Simulation summary

crystal; symmetry; method; result
ScAu5 intermetallic; Cmmm; r2SCAN; ΔEf -0.41 eV per atom
YPdAl6 intermetallic; P4/mmm; r2SCAN; "imaginary part of the interband dielectric function at 3 eV 21; imaginary part of the interband dielectric function at 5 eV 5.0"